formula & space group & functional & density of states within about 0.4 eV of the Fermi level [states/eV per atom] \\
\hline
rhombohedral La6IrCoPt2 & R3, no. 146 & AM05 & 0.776 \\